Relaxed structures from a DFT study of the reaction O-SiH2(NMe2)* + NH3 → O-SiH2(NH2)* + HNMe2 (co-reactant's ligand exchange; following O-H* + SiH2(NMe2)2 → O-SiH2(NMe2)* + HNMe2; the grafted Si is bonded to one O of the surface) on α-cristobalite SiO2(101) with 4.9 single silanols per nm²

They can include metastable forms, forms that only their symmetry keeps from distorting, and reference structures, such as a clean host or a free molecule. Many lattices were held, and may come from another functional. Learned potentials proposed many of the starting structures, and made any amorphous part.

A slab (2 C, 26 H, 2 N, 64 O and 33 Si atoms), relaxed in r2SCAN+rVV10 with the first 40 atoms held:
127
Lattice="12.8567 0 0 -2.0524 12.6918 0 0 0 25" pbc="T T F"
H 7.08 2.814 6
H 3.353 5.987 6
H -0.375 9.16 6
H 8.755 12.333 6
H 1.73 0.184 6.474
H 10.859 3.357 6.474
H 7.132 6.53 6.474
H 3.405 9.703 6.474
O 5.86 1.102 7.332
O 2.133 4.275 7.332
O 11.262 7.448 7.332
O 7.535 10.621 7.332
Si 6.589 2.542 7.355
Si 2.862 5.715 7.355
Si -0.866 8.888 7.355
Si 8.264 12.061 7.355
Si 2.254 0.294 7.843
O 9.266 0.518 7.774
Si 11.383 3.467 7.843
O 5.539 3.691 7.774
Si 7.656 6.64 7.843
O 1.812 6.864 7.774
Si 3.929 9.813 7.843
O 10.942 10.037 7.774
O 0 2.816 7.898
O 9.129 5.989 7.898
O 5.402 9.162 7.898
O 1.675 12.335 7.898
Si 5.232 0.017 8.345
O 2.383 1.84 8.29
Si 1.505 3.19 8.345
O 11.512 5.013 8.29
Si 10.634 6.363 8.345
O 7.785 8.186 8.29
Si 6.907 9.536 8.345
O 4.058 11.358 8.29
O 7.806 2.577 8.414
O 4.078 5.75 8.414
O 0.351 8.923 8.414
O 9.48 12.096 8.414
Si 9.11 1.723 8.849
Si 10.778 11.24 8.847
O 10.41 2.679 8.864
Si 5.376 4.888 8.851
O 6.677 5.849 8.867
Si 1.647 8.065 8.851
O 2.955 9.015 8.87
O -0.771 12.189 8.869
O 5.29 0.646 9.829
O 1.556 3.841 9.818
O 10.687 7.015 9.818
O 6.872 10.129 9.861
O 8.953 1.153 10.35
O 5.186 4.258 10.327
O 1.405 7.492 10.342
O 10.539 10.676 10.34
O 0.156 2.116 11.204
O 9.205 5.348 11.185
O 1.865 11.611 11.234
Si 4.657 0.361 11.282
Si 0.91 3.549 11.26
Si 10.02 6.745 11.254
Si 6.312 9.932 11.369
O 5.505 8.532 11.464
O 3.588 1.53 11.614
O -0.135 4.724 11.619
O 9.015 7.951 11.612
Si -1.749 10.851 11.843
O 5.34 11.151 11.797
Si 9.465 1.4 11.867
Si 5.693 4.457 11.853
Si 1.942 7.636 11.861
O -0.275 10.208 11.934
O 3.406 6.976 11.978
O 10.925 0.754 12.115
O 7.178 3.858 12.07
O 9.617 2.972 12.218
O 5.799 6.023 12.203
Si 8.706 4.301 12.322
O 2.073 9.188 12.308
Si 1.243 10.577 12.318
O -1.606 12.405 12.265
O 5.8 0.421 12.419
Si 12.479 1.099 12.355
O 2.077 3.565 12.38
O 11.177 6.717 12.385
Si 4.916 7.36 12.419
O 7.544 9.949 12.424
Si 3.383 2.677 12.739
O 8.404 0.696 12.843
O 4.669 3.656 12.822
Si -0.362 5.856 12.754
O 0.912 6.851 12.839
Si 8.853 9.064 12.778
O 10.121 10.065 12.849
Si 5.111 12.353 12.876
O -0.146 1.805 13.81
O 8.875 5.01 13.786
O 1.307 11.278 13.793
O 4.94 7.755 13.979
H 0.769 1.78 14.131
H 9.777 5.009 14.139
O 3.025 1.967 14.165
O -0.687 5.139 14.182
H 8.575 7.391 14.218
O 8.673 8.351 14.225
H 3.356 1.067 14.281
H -0.419 4.215 14.264
H 5.516 8.501 14.324
H 2.067 10.971 14.315
O 4.96 11.86 14.385
H 3.408 10.078 14.567
H 6.814 10.282 14.919
N 6.051 9.763 15.333
Si 4.522 10.594 15.407
H 2.048 8.614 15.482
H 4.213 8.048 15.971
H 6.408 9.187 16.081
C 2.388 8.741 16.511
N 3.854 8.82 16.535
H 4.113 11.334 16.625
H 1.97 9.669 16.912
H 2.02 7.9 17.109
C 4.369 8.734 17.905
H 5.46 8.758 17.904
H 4.039 7.818 18.409
H 4.009 9.597 18.47

A slab (2 C, 26 H, 2 N, 64 O and 33 Si atoms), relaxed in r2SCAN+rVV10 with the first 40 atoms held:
127
Lattice="12.8567 0 0 -2.0524 12.6918 0 0 0 25" pbc="T T F"
H 7.08 2.814 6
H 3.353 5.987 6
H -0.375 9.16 6
H 8.755 12.333 6
H 1.73 0.184 6.474
H 10.859 3.357 6.474
H 7.132 6.53 6.474
H 3.405 9.703 6.474
O 5.86 1.102 7.332
O 2.133 4.275 7.332
O 11.262 7.448 7.332
O 7.535 10.621 7.332
Si 6.589 2.542 7.355
Si 2.862 5.715 7.355
Si -0.866 8.888 7.355
Si 8.264 12.061 7.355
Si 2.254 0.294 7.843
O 9.266 0.518 7.774
Si 11.383 3.467 7.843
O 5.539 3.691 7.774
Si 7.656 6.64 7.843
O 1.812 6.864 7.774
Si 3.929 9.813 7.843
O 10.942 10.037 7.774
O 0 2.816 7.898
O 9.129 5.989 7.898
O 5.402 9.162 7.898
O 1.675 12.335 7.898
Si 5.232 0.017 8.345
O 2.383 1.84 8.29
Si 1.505 3.19 8.345
O 11.512 5.013 8.29
Si 10.634 6.363 8.345
O 7.785 8.186 8.29
Si 6.907 9.536 8.345
O 4.058 11.358 8.29
O 7.806 2.577 8.414
O 4.078 5.75 8.414
O 0.351 8.923 8.414
O 9.48 12.096 8.414
Si 9.11 1.723 8.847
Si 10.777 11.24 8.848
O 10.41 2.68 8.863
Si 5.376 4.888 8.852
O 6.677 5.848 8.867
Si 1.647 8.064 8.852
O 2.955 9.014 8.869
O -0.771 12.189 8.868
O 5.293 0.643 9.831
O 1.556 3.843 9.816
O 10.688 7.017 9.816
O 6.871 10.122 9.863
O 8.956 1.152 10.347
O 5.187 4.264 10.33
O 1.406 7.495 10.345
O 10.534 10.681 10.342
O 0.153 2.12 11.2
O 9.191 5.364 11.183
O 1.863 11.609 11.23
Si 4.658 0.358 11.283
Si 0.908 3.552 11.256
Si 10.016 6.754 11.251
Si 6.312 9.935 11.373
O 5.5 8.539 11.483
O 3.589 1.529 11.613
O -0.137 4.728 11.61
O 9.018 7.969 11.601
Si -1.754 10.859 11.845
O 5.347 11.164 11.787
Si 9.466 1.412 11.863
Si 5.689 4.462 11.858
Si 1.936 7.638 11.866
O -0.282 10.213 11.931
O 3.4 6.982 11.989
O 10.923 0.764 12.12
O 7.175 3.865 12.075
O 9.619 2.986 12.201
O 5.792 6.027 12.214
Si 8.703 4.311 12.32
O 2.06 9.19 12.318
Si 1.235 10.582 12.317
O -1.609 12.413 12.267
O 5.794 0.412 12.428
Si 12.477 1.108 12.356
O 2.076 3.567 12.376
O 11.172 6.721 12.382
Si 4.91 7.364 12.435
O 7.541 9.953 12.431
Si 3.379 2.676 12.737
Si -0.37 5.855 12.749
O 8.397 0.719 12.837
O 4.665 3.655 12.822
O 0.905 6.849 12.842
Si 8.852 9.07 12.777
O 10.116 10.076 12.853
Si 5.119 12.359 12.873
O -0.143 1.822 13.807
O 8.88 5.014 13.785
O 1.292 11.291 13.788
O 4.926 7.749 13.998
H 0.773 1.795 14.128
H 9.784 5.011 14.134
O 3.013 1.965 14.162
H -0.436 4.203 14.249
O -0.705 5.128 14.171
H 8.571 7.385 14.206
O 8.682 8.344 14.217
H 3.336 1.062 14.275
H 2.059 10.994 14.306
H 5.498 8.486 14.362
O 5.001 11.86 14.383
H 3.418 10.1 14.487
H 6.797 10.253 15.035
H 2.006 8.597 15.321
N 6.002 9.751 15.408
Si 4.486 10.609 15.387
H 4.122 8.077 16.011
H 6.3 9.177 16.183
C 2.261 8.798 16.362
N 3.722 8.875 16.507
H 4.015 11.373 16.569
H 1.82 9.754 16.659
H 1.838 8.007 16.989
C 4.113 8.852 17.92
H 5.198 8.905 18.017
H 3.756 7.95 18.429
H 3.687 9.728 18.414

A slab (2 C, 26 H, 2 N, 64 O and 33 Si atoms), relaxed in r2SCAN+rVV10 with the first 40 atoms held:
127
Lattice="12.8567 0 0 -2.0524 12.6918 0 0 0 25" pbc="T T F"
H 7.08 2.814 6
H 3.353 5.987 6
H -0.375 9.16 6
H 8.755 12.333 6
H 1.73 0.184 6.474
H 10.859 3.357 6.474
H 7.132 6.53 6.474
H 3.405 9.703 6.474
O 5.86 1.102 7.332
O 2.133 4.275 7.332
O 11.262 7.448 7.332
O 7.535 10.621 7.332
Si 6.589 2.542 7.355
Si 2.862 5.715 7.355
Si -0.866 8.888 7.355
Si 8.264 12.061 7.355
Si 2.254 0.294 7.843
O 9.266 0.518 7.774
Si 11.383 3.467 7.843
O 5.539 3.691 7.774
Si 7.656 6.64 7.843
O 1.812 6.864 7.774
Si 3.929 9.813 7.843
O 10.942 10.037 7.774
O 0 2.816 7.898
O 9.129 5.989 7.898
O 5.402 9.162 7.898
O 1.675 12.335 7.898
Si 5.232 0.017 8.345
O 2.383 1.84 8.29
Si 1.505 3.19 8.345
O 11.512 5.013 8.29
Si 10.634 6.363 8.345
O 7.785 8.186 8.29
Si 6.907 9.536 8.345
O 4.058 11.358 8.29
O 7.806 2.577 8.414
O 4.078 5.75 8.414
O 0.351 8.923 8.414
O 9.48 12.096 8.414
Si 9.11 1.723 8.848
Si 10.778 11.24 8.848
O 10.41 2.68 8.863
Si 5.376 4.888 8.852
O 6.677 5.849 8.866
Si 1.646 8.064 8.852
O 2.955 9.014 8.869
O -0.771 12.189 8.868
O 5.292 0.644 9.83
O 1.556 3.843 9.816
O 10.688 7.016 9.816
O 6.87 10.125 9.863
O 8.955 1.151 10.347
O 5.187 4.263 10.33
O 1.405 7.495 10.344
O 10.539 10.68 10.342
O 0.155 2.118 11.2
O 9.193 5.359 11.182
O 1.865 11.608 11.23
Si 4.658 0.359 11.282
Si 0.909 3.551 11.257
Si 10.017 6.751 11.251
Si 6.311 9.934 11.372
O 5.502 8.535 11.475
O 3.588 1.529 11.611
O -0.137 4.726 11.611
O 9.018 7.964 11.603
Si -1.751 10.858 11.847
O 5.344 11.158 11.797
Si 9.466 1.409 11.863
Si 5.69 4.461 11.858
Si 1.937 7.637 11.866
O -0.278 10.213 11.938
O 3.401 6.979 11.983
O 10.924 0.761 12.117
O 7.176 3.864 12.075
O 9.619 2.982 12.203
O 5.792 6.026 12.215
Si 8.705 4.308 12.32
O 2.066 9.189 12.316
Si 1.241 10.581 12.319
O -1.608 12.412 12.269
O 5.796 0.416 12.424
Si 12.478 1.106 12.355
O 2.077 3.566 12.376
O 11.173 6.718 12.383
Si 4.91 7.364 12.429
O 7.543 9.951 12.428
Si 3.38 2.675 12.737
O 8.4 0.713 12.838
O 4.666 3.653 12.822
Si -0.368 5.853 12.751
O 0.906 6.848 12.841
Si 8.854 9.068 12.776
O 10.118 10.072 12.851
Si 5.116 12.359 12.876
O -0.145 1.821 13.807
O 8.882 5.013 13.784
O 1.306 11.29 13.79
O 4.926 7.76 13.989
H 0.77 1.794 14.13
H 9.785 5.006 14.136
O 3.015 1.964 14.161
O -0.702 5.128 14.173
H 8.583 7.384 14.21
O 8.679 8.345 14.219
H 3.336 1.06 14.274
H -0.43 4.205 14.256
H 5.505 8.499 14.338
H 2.075 10.997 14.308
O 4.985 11.87 14.389
H 3.415 10.106 14.554
H 6.813 10.275 14.949
N 6.042 9.765 15.357
Si 4.521 10.613 15.409
H 2.004 8.74 15.476
H 4.155 8.077 15.976
H 6.385 9.187 16.11
C 2.345 8.82 16.508
N 3.813 8.86 16.537
H 4.102 11.365 16.617
H 1.954 9.745 16.941
H 1.953 7.97 17.076
C 4.317 8.766 17.91
H 5.408 8.756 17.917
H 3.956 7.866 18.418
H 3.982 9.644 18.467

A slab (2 C, 26 H, 2 N, 64 O and 33 Si atoms), relaxed in r2SCAN+rVV10 with the first 40 atoms held:
127
Lattice="12.8567 0 0 -2.0524 12.6918 0 0 0 25" pbc="T T F"
H 7.08 2.814 6
H 3.353 5.987 6
H -0.375 9.16 6
H 8.755 12.333 6
H 1.73 0.184 6.474
H 10.859 3.357 6.474
H 7.132 6.53 6.474
H 3.405 9.703 6.474
O 5.86 1.102 7.332
O 2.133 4.275 7.332
O 11.262 7.448 7.332
O 7.535 10.621 7.332
Si 6.589 2.542 7.355
Si 2.862 5.715 7.355
Si -0.866 8.888 7.355
Si 8.264 12.061 7.355
Si 2.254 0.294 7.843
O 9.266 0.518 7.774
Si 11.383 3.467 7.843
O 5.539 3.691 7.774
Si 7.656 6.64 7.843
O 1.812 6.864 7.774
Si 3.929 9.813 7.843
O 10.942 10.037 7.774
O 0 2.816 7.898
O 9.129 5.989 7.898
O 5.402 9.162 7.898
O 1.675 12.335 7.898
Si 5.232 0.017 8.345
O 2.383 1.84 8.29
Si 1.505 3.19 8.345
O 11.512 5.013 8.29
Si 10.634 6.363 8.345
O 7.785 8.186 8.29
Si 6.907 9.536 8.345
O 4.058 11.358 8.29
O 7.806 2.577 8.414
O 4.078 5.75 8.414
O 0.351 8.923 8.414
O 9.48 12.096 8.414
Si 9.108 1.722 8.851
O 10.41 2.676 8.865
Si 5.377 4.892 8.856
O 6.68 5.848 8.866
Si 1.644 8.063 8.85
O 2.954 9.013 8.869
Si 10.782 11.239 8.852
O -0.772 12.195 8.866
O 5.271 0.644 9.832
O 1.548 3.841 9.817
O 10.667 7.015 9.818
O 6.911 10.13 9.852
O 1.369 7.49 10.333
O 8.934 1.158 10.355
O 5.191 4.309 10.352
O 10.594 10.675 10.354
O 0.115 2.136 11.198
O 9.197 5.351 11.208
O 1.821 11.616 11.239
Si 4.618 0.363 11.276
Si 0.881 3.563 11.251
Si 10.003 6.756 11.258
Si 6.294 9.913 11.33
O 5.491 8.513 11.385
O 3.571 1.546 11.619
O -0.161 4.744 11.594
O 8.995 7.966 11.611
O 5.306 11.148 11.671
Si 1.921 7.626 11.847
Si 9.43 1.392 11.88
Si 5.665 4.507 11.891
O 3.384 6.962 11.916
Si -1.754 10.875 11.879
O 10.895 0.764 12.129
O 7.149 3.908 12.121
O -0.284 10.248 12.091
O 9.554 2.959 12.254
O 5.759 6.063 12.301
O 2.072 9.181 12.279
O -1.633 12.437 12.276
O 5.768 0.396 12.415
Si 12.447 1.126 12.36
O 2.042 3.574 12.377
Si 8.687 4.319 12.356
O 11.166 6.748 12.382
Si 4.863 7.411 12.404
O 7.481 9.939 12.434
Si 1.268 10.577 12.362
Si 3.352 2.696 12.741
Si -0.386 5.865 12.744
O 8.373 0.637 12.84
O 4.633 3.677 12.828
O 0.899 6.844 12.835
Si 8.814 9.081 12.773
O 10.065 10.101 12.842
Si 5.079 12.298 12.788
O -0.181 1.849 13.807
O 8.895 5.032 13.811
O 1.467 11.264 13.832
O 4.756 7.939 13.911
H 0.728 1.815 14.143
O 2.984 1.992 14.167
H 9.803 5.018 14.151
O -0.745 5.129 14.153
H 8.605 7.399 14.23
O 8.641 8.365 14.222
H 2.353 11.187 14.209
O 4.852 11.643 14.246
H 3.339 1.109 14.319
H -0.451 4.214 14.252
H 5.334 8.615 14.365
H 7.086 9.283 15.418
N 6.128 9.571 15.585
Si 5.718 11.23 15.594
H 6.926 12.083 15.627
H 2.964 8.838 15.708
H 4.417 7.083 16.098
H 5.649 8.956 16.264
C 2.992 8.382 16.701
H 4.805 11.488 16.728
H 2.129 7.703 16.789
N 4.272 7.708 16.886
H 2.881 9.168 17.454
C 4.333 6.963 18.136
H 3.521 6.226 18.244
H 5.288 6.44 18.209
H 4.264 7.66 18.976

A slab (2 C, 26 H, 2 N, 64 O and 33 Si atoms), relaxed in r2SCAN+rVV10 with the first 40 atoms held:
127
Lattice="12.8567 0 0 -2.0524 12.6918 0 0 0 25" pbc="T T F"
H 7.08 2.814 6
H 3.353 5.987 6
H -0.375 9.16 6
H 8.755 12.333 6
H 1.73 0.184 6.474
H 10.859 3.357 6.474
H 7.132 6.53 6.474
H 3.405 9.703 6.474
O 5.86 1.102 7.332
O 2.133 4.275 7.332
O 11.262 7.448 7.332
O 7.535 10.621 7.332
Si 6.589 2.542 7.355
Si 2.862 5.715 7.355
Si -0.866 8.888 7.355
Si 8.264 12.061 7.355
Si 2.254 0.294 7.843
O 9.266 0.518 7.774
Si 11.383 3.467 7.843
O 5.539 3.691 7.774
Si 7.656 6.64 7.843
O 1.812 6.864 7.774
Si 3.929 9.813 7.843
O 10.942 10.037 7.774
O 0 2.816 7.898
O 9.129 5.989 7.898
O 5.402 9.162 7.898
O 1.675 12.335 7.898
Si 5.232 0.017 8.345
O 2.383 1.84 8.29
Si 1.505 3.19 8.345
O 11.512 5.013 8.29
Si 10.634 6.363 8.345
O 7.785 8.186 8.29
Si 6.907 9.536 8.345
O 4.058 11.358 8.29
O 7.806 2.577 8.414
O 4.078 5.75 8.414
O 0.351 8.923 8.414
O 9.48 12.096 8.414
Si 1.644 8.063 8.849
Si 9.108 1.722 8.851
O 10.41 2.677 8.866
Si 5.377 4.892 8.856
O 6.681 5.848 8.866
O 2.954 9.012 8.87
Si 10.782 11.239 8.851
O -0.772 12.195 8.867
O 5.272 0.646 9.831
O 1.545 3.84 9.818
O 10.668 7.011 9.82
O 6.912 10.133 9.851
O 1.366 7.486 10.329
O 8.933 1.158 10.356
O 5.19 4.314 10.355
O 10.593 10.675 10.353
O 0.107 2.139 11.201
O 9.192 5.351 11.214
O 1.813 11.622 11.233
Si 4.617 0.365 11.274
Si 0.877 3.564 11.253
Si 10.001 6.755 11.258
Si 6.293 9.912 11.328
O 5.491 8.511 11.374
O 3.574 1.552 11.616
O -0.163 4.748 11.598
O 8.995 7.968 11.605
O 5.304 11.144 11.674
Si 1.918 7.629 11.842
Si 9.425 1.389 11.882
Si 5.66 4.513 11.895
O 3.381 6.962 11.91
Si -1.754 10.877 11.878
O 10.891 0.764 12.133
O 7.143 3.912 12.129
O -0.286 10.247 12.091
O 9.545 2.956 12.257
O 5.755 6.067 12.308
O 2.072 9.185 12.266
O -1.634 12.439 12.273
O 5.766 0.393 12.414
Si 12.443 1.127 12.362
O 2.038 3.573 12.38
Si 8.682 4.318 12.361
O 11.16 6.747 12.386
Si 4.857 7.416 12.399
O 7.478 9.932 12.435
Si 1.266 10.58 12.357
Si 3.35 2.698 12.741
Si -0.387 5.871 12.746
O 8.371 0.631 12.843
O 4.627 3.683 12.831
O 0.897 6.852 12.833
Si 8.816 9.08 12.768
O 10.062 10.105 12.84
Si 5.075 12.293 12.792
O -0.182 1.843 13.812
O 8.891 5.027 13.819
O 1.469 11.264 13.827
O 4.745 7.958 13.901
H 0.729 1.809 14.142
O 2.985 1.989 14.167
H 9.801 5.017 14.152
O -0.745 5.14 14.159
H 8.611 7.394 14.219
O 8.653 8.36 14.217
H 2.348 11.165 14.213
O 4.843 11.637 14.248
H 3.335 1.102 14.311
H -0.432 4.233 14.271
H 5.33 8.629 14.355
H 7.115 9.332 15.337
N 6.152 9.567 15.557
Si 5.654 11.2 15.62
H 6.801 12.123 15.762
H 4.787 6.911 15.954
H 3.04 8.429 16.073
H 5.759 8.898 16.241
H 4.671 11.342 16.715
N 4.674 7.378 16.849
H 2.57 6.997 17.016
C 3.291 7.828 16.951
H 6.063 6.11 17.77
H 3.172 8.447 17.845
C 5.049 6.481 17.932
H 4.373 5.617 18.034
H 5.035 7.028 18.879

A slab (2 C, 26 H, 2 N, 64 O and 33 Si atoms), relaxed in r2SCAN+rVV10 with the first 40 atoms held:
127
Lattice="12.8567 0 0 -2.0524 12.6918 0 0 0 25" pbc="T T F"
H 7.08 2.814 6
H 3.353 5.987 6
H -0.375 9.16 6
H 8.755 12.333 6
H 1.73 0.184 6.474
H 10.859 3.357 6.474
H 7.132 6.53 6.474
H 3.405 9.703 6.474
O 5.86 1.102 7.332
O 2.133 4.275 7.332
O 11.262 7.448 7.332
O 7.535 10.621 7.332
Si 6.589 2.542 7.355
Si 2.862 5.715 7.355
Si -0.866 8.888 7.355
Si 8.264 12.061 7.355
Si 2.254 0.294 7.843
O 9.266 0.518 7.774
Si 11.383 3.467 7.843
O 5.539 3.691 7.774
Si 7.656 6.64 7.843
O 1.812 6.864 7.774
Si 3.929 9.813 7.843
O 10.942 10.037 7.774
O 0 2.816 7.898
O 9.129 5.989 7.898
O 5.402 9.162 7.898
O 1.675 12.335 7.898
Si 5.232 0.017 8.345
O 2.383 1.84 8.29
Si 1.505 3.19 8.345
O 11.512 5.013 8.29
Si 10.634 6.363 8.345
O 7.785 8.186 8.29
Si 6.907 9.536 8.345
O 4.058 11.358 8.29
O 7.806 2.577 8.414
O 4.078 5.75 8.414
O 0.351 8.923 8.414
O 9.48 12.096 8.414
Si 10.778 11.24 8.846
Si 9.107 1.721 8.853
O 10.409 2.676 8.865
Si 5.376 4.889 8.852
O 6.679 5.845 8.867
Si 1.652 8.068 8.858
O 2.956 9.02 8.865
O -0.773 12.191 8.867
O 5.272 0.656 9.825
O 1.536 3.839 9.819
O 10.653 7.006 9.825
O 6.927 10.142 9.841
O 5.168 4.276 10.333
O 10.541 10.675 10.338
O 8.928 1.156 10.358
O 1.458 7.535 10.375
O 0.063 2.179 11.219
O 9.176 5.349 11.225
O 1.772 11.66 11.212
Si 4.599 0.391 11.262
Si 0.86 3.59 11.256
Si 9.976 6.759 11.264
O 5.446 8.532 11.32
Si 6.265 9.926 11.296
O 3.564 1.589 11.587
O -0.149 4.803 11.59
O 8.965 7.971 11.608
O 5.277 11.171 11.592
Si 9.397 1.382 11.892
Si 5.641 4.499 11.866
Si 1.921 7.722 11.919
Si 11.055 10.889 11.855
O -0.334 10.249 12.021
O 7.117 3.89 12.106
O 10.867 0.767 12.16
O 5.753 6.066 12.201
O 3.382 7.098 12.169
O -1.66 12.453 12.24
O 9.516 2.949 12.269
O 5.742 0.405 12.408
Si 12.42 1.14 12.366
O 2.017 3.588 12.387
Si 8.65 4.31 12.361
O 11.132 6.759 12.394
Si 4.945 7.447 12.43
O 2.026 9.283 12.358
O 7.437 9.945 12.419
Si 1.185 10.667 12.357
Si 3.333 2.709 12.736
Si -0.396 5.911 12.749
O 8.342 0.608 12.843
O 4.602 3.709 12.829
Si 8.777 9.096 12.761
O 10.019 10.128 12.833
Si 5.039 12.27 12.758
O 0.858 6.929 12.852
O -0.188 1.83 13.826
O 8.818 5.014 13.824
O 1.247 11.452 13.781
O 5.31 7.954 13.905
H 0.731 1.808 14.137
O 2.981 1.964 14.144
H 3.238 1.034 14.207
H 9.723 5.068 14.161
O -0.719 5.166 14.161
H 8.344 7.485 14.235
O 8.629 8.408 14.226
O 4.866 11.517 14.154
H -0.426 4.25 14.251
H 1.997 11.349 14.402
H 4.739 8.483 14.558
H 2.199 9.289 14.875
H 6.712 9.534 14.97
H 7.005 11.126 15.133
H 2.598 7.738 15.607
N 6.534 10.34 15.575
H 3.031 11.403 15.6
C 2.663 8.824 15.742
Si 4.486 10.927 15.651
N 4.076 9.21 15.854
H 7.012 10.169 16.454
H 2.084 9.095 16.635
H 4.63 7.355 16.684
C 4.686 8.421 16.931
H 4.908 11.696 16.851
H 5.736 8.667 17.073
H 4.167 8.578 17.885

A slab (2 C, 26 H, 2 N, 64 O and 33 Si atoms), relaxed in r2SCAN+rVV10 with the first 40 atoms held:
127
Lattice="12.8567 0 0 -2.0524 12.6918 0 0 0 25" pbc="T T F"
H 7.08 2.814 6
H 3.353 5.987 6
H -0.375 9.16 6
H 8.755 12.333 6
H 1.73 0.184 6.474
H 10.859 3.357 6.474
H 7.132 6.53 6.474
H 3.405 9.703 6.474
O 5.86 1.102 7.332
O 2.133 4.275 7.332
O 11.262 7.448 7.332
O 7.535 10.621 7.332
Si 6.589 2.542 7.355
Si 2.862 5.715 7.355
Si -0.866 8.888 7.355
Si 8.264 12.061 7.355
Si 2.254 0.294 7.843
O 9.266 0.518 7.774
Si 11.383 3.467 7.843
O 5.539 3.691 7.774
Si 7.656 6.64 7.843
O 1.812 6.864 7.774
Si 3.929 9.813 7.843
O 10.942 10.037 7.774
O 0 2.816 7.898
O 9.129 5.989 7.898
O 5.402 9.162 7.898
O 1.675 12.335 7.898
Si 5.232 0.017 8.345
O 2.383 1.84 8.29
Si 1.505 3.19 8.345
O 11.512 5.013 8.29
Si 10.634 6.363 8.345
O 7.785 8.186 8.29
Si 6.907 9.536 8.345
O 4.058 11.358 8.29
O 7.806 2.577 8.414
O 4.078 5.75 8.414
O 0.351 8.923 8.414
O 9.48 12.096 8.414
Si 10.776 11.239 8.848
Si 9.107 1.72 8.851
O 10.408 2.677 8.865
Si 5.375 4.887 8.851
O 6.678 5.846 8.867
Si 1.656 8.068 8.863
O 2.955 9.026 8.864
O -0.772 12.189 8.868
O 5.27 0.663 9.821
O 1.534 3.842 9.819
O 10.638 7.005 9.827
O 6.909 10.172 9.824
O 5.162 4.26 10.323
O 10.536 10.676 10.342
O 8.935 1.14 10.351
O 1.513 7.541 10.391
O 0.067 2.193 11.234
O 1.779 11.682 11.232
Si 4.597 0.418 11.259
Si 0.861 3.607 11.26
O 9.171 5.389 11.285
Si 9.976 6.793 11.283
O 5.454 8.574 11.339
Si 6.263 9.975 11.285
O 3.557 1.613 11.578
O -0.144 4.825 11.59
O 8.976 8.017 11.617
O 5.262 11.208 11.591
Si 5.653 4.491 11.849
Si 9.416 1.392 11.877
Si 1.959 7.739 11.942
Si 11.062 10.892 11.856
O -0.324 10.253 12.005
O 7.123 3.868 12.077
O 5.773 6.066 12.147
O 10.877 0.765 12.158
O 9.538 2.962 12.218
O -1.647 12.457 12.232
O 3.429 7.153 12.257
O 5.747 0.46 12.398
Si 12.429 1.143 12.371
O 2.02 3.611 12.389
Si 8.647 4.304 12.376
O 11.157 6.803 12.389
Si 5.012 7.457 12.438
O 2.039 9.304 12.375
O 7.457 10.027 12.373
Si 1.186 10.676 12.36
Si 3.335 2.73 12.733
Si -0.383 5.937 12.749
Si 5.041 12.322 12.744
O 8.357 0.637 12.843
O 4.607 3.726 12.826
Si 8.764 9.149 12.761
O 0.887 6.937 12.854
O 10.045 10.131 12.856
O -0.185 1.814 13.839
O 1.235 11.457 13.791
O 8.754 4.91 13.875
O 5.516 7.892 13.907
H 0.735 1.811 14.146
O 2.992 1.975 14.139
H 3.239 1.041 14.188
H 9.631 5.149 14.198
O -0.71 5.201 14.162
O 8.529 8.492 14.229
O 4.843 11.586 14.151
H -0.433 4.282 14.261
H 7.703 7.985 14.292
H 1.944 11.28 14.43
H 5.146 8.605 14.507
H 2.645 9.071 14.934
H 7.304 11.716 14.856
H 7.66 10.171 15.226
N 7.162 10.996 15.56
H 3.377 7.642 15.664
Si 4.485 11.128 15.668
H 3.007 11.421 15.723
C 3.207 8.715 15.8
N 4.508 9.398 15.894
H 7.647 11.312 16.394
H 5.545 7.766 16.723
H 2.594 8.858 16.699
H 5.049 11.932 16.761
C 5.314 8.808 16.968
H 6.249 9.354 17.08
H 4.778 8.821 17.926
